crystal; symmetry; case; functional; remark; γ_surf [J m⁻²]
(010) AsMgNi₂ surface; Cmcm, no. 63; thickness t = 4.8 Å; PET-OMat-S (machine-learned potential); -; 0.94
(101̄0) BiCsNa₂ surface; P3̄m1, no. 164; thickness t = 9.7 Å; DFT (PBEsol); -; 0.29
(110) BCuO₂ surface; I4̄2d, no. 122; thickness t = 9.1 Å; r2SCAN meta-GGA; -; 0.53
(110) HHfN surface; F4̄3m, no. 216; thickness t = 10.4 Å; sX-LDA; doubtful: it includes the strain energy of another functional's geometry; 1.71